When Sc3InO [P6_3/mmc] is calculated with r2SCAN+rVV10, the DFT (r2SCAN+rVV10) work of adhesion to the magnesium (0001) surface is 1.91 J/m2 and the r2SCAN+rVV10 wetting ratio with Mg(0001) is 1.35.

When a Hf/Al2O3 stack is calculated with r²SCAN (remark: a learned potential made the glass), the work function Φ of the detached electrode is 3.46 eV and the unrelaxed work of separation is 3.57 J/m2.

When Na(111) [Im-3m]/AlN(0001)A [P6_3mc], lattice match 3 is calculated with r2SCAN+rVV10, the d_min (film–substrate) is 2.29 Å.

We ran r2SCAN+rVV10 with HSE06 band edges on ZnS(100) [F-43m] covered by LaS(100) [Fm-3m], lattice match 2 (remark: this method failed a lab check: a barrier's change between two metals on one substrate) and found that its n-type Schottky barrier is 0.747 eV and its p-type Schottky barrier is 2.66 eV.

We ran r2SCAN+rVV10 with HSE06 band edges on Fddd Ag2SO4(011) on Pm-3m BaSnO3(110) and found that its valence band step from BaSnO3 to Ag2SO4 is 0.177 eV and its conduction band step from BaSnO3 to Ag2SO4 is 0.755 eV.

When KC9 [P-62m] (partner: Mg(0001)) is calculated with r²SCAN, the adhesion work on the Mg(0001) surface (r2SCAN meta-GGA) is 0.38 J/m2 and the W_ad/W_coh with Mg(0001) (r2SCAN) is 0.31.

We ran r2SCAN+rVV10 on SrCl2(111) [Fm-3m]/HfS2(0001) [P-3m1] and found that its work per unit area to separate the interface into two free surfaces is 0.173 J/m2, its d_min (film–substrate) is 3.28 Å and its dipole potential step across the interface is -0.0765 eV.

We ran r²SCAN on magnetoplumbite-type SrGa6Al6O19 and found that its formation enthalpy is -2.76 eV atom⁻¹.

We ran r²SCAN on LaRuSiO [P4/nmm] (partner: MgO(001)) and found that its W_ad on MgO(001) (r2SCAN) is 1.16 J/m2 and its W_ad/W_coh on MgO(001) (r2SCAN) is 0.52.

When TaB2(10-11) [P6/mmm]/MgO(100) [Fm-3m] is calculated with r2SCAN+rVV10, the d_min (film–substrate) is 2.40 Å and the dipole potential step across the interface is 1.75 eV.

When P6/mmm BaAg5(0001) on Fm-3m SrCl2(111) is calculated with r2SCAN+rVV10 with HSE06 band edges (remark: this method failed a lab check: a barrier's change between two metals on one substrate), the n-type Schottky barrier is 2.29 eV and the p-type Schottky barrier is 4.35 eV.

When Fm-3m Ar(100) on C2/m Al2O3(100) is calculated with r2SCAN+rVV10, the work per unit area to separate the interface into two free surfaces is 0.148 J/m2, the d_min (film–substrate) is 3.36 Å and the dipole potential step across the interface is -0.0967 eV.

When Ta4Ni3B2 [P-62m] is calculated with r²SCAN (remark: the magnetic order is undecided), the magnetic moment per atom is 0.06 μ_B/atom.

When Tc4N [P2/m] is calculated with r²SCAN, the bulk modulus is 330 GPa.

We ran r²SCAN on ScTi14Re5OsB18 [Pm] and found that its modulus of rigidity is 186 GPa and its Young's modulus of elasticity is 449 GPa.

When SrO(100) [Fm-3m]/CdP2(100) [Pna2_1] is calculated with r2SCAN+rVV10, the work per unit area to separate the interface into two free surfaces is 0.764 J/m2, the d_min (film–substrate) is 2.30 Å and the dipole potential step across the interface is -1.90 eV.

We ran r2SCAN+rVV10 with HSE06 band edges on BN(0001) [P6_3/mmc] covered by LiPb(11-20) [R-3m] (remark: this method failed a lab check: a barrier's change between two metals on one substrate) and found that its n-type Schottky barrier is 2.31 eV and its p-type Schottky barrier is 3.21 eV.

We ran r2SCAN+rVV10 with HSE06 band edges on a film of NaCl(100) [Fm-3m] on CoAsS(010) [Pca2_1] and found that its valence band step from CoAsS to NaCl is -2.23 eV and its conduction band step from CoAsS to NaCl is 2.67 eV.

When P-6m2 NbN(10-12) on Fm-3m MgO(100), fit 2 is calculated with r2SCAN+rVV10, the d_min (film–substrate) is 2.16 Å and the dipole potential step across the interface is 1.99 eV.

When Mn2Fe3Ge [P6_3/mmc] is calculated with r²SCAN, the modulus of rigidity is 77 GPa and the Young's modulus of elasticity is 191 GPa.

When Zr2AlB2 [P-6m2] is calculated with r²SCAN, the modulus of rigidity is 116 GPa and the Young's modulus of elasticity is 277 GPa.

We ran r2SCAN+rVV10 on Cmcm BaPd(010) on P63mc AlN(10-10) and found that its d_min (film–substrate) is 2.75 Å and its dipole potential step across the interface is -2.08 eV.

We ran r²SCAN on strontium zincate (SrZnO2) [Pnma] and found that its bulk modulus is 104 GPa.

When Pmmn Cu3Sn(100) on F-43m ZnS(110) is calculated with r2SCAN+rVV10, the d_min (film–substrate) is 2.34 Å and the dipole potential step across the interface is -0.0530 eV.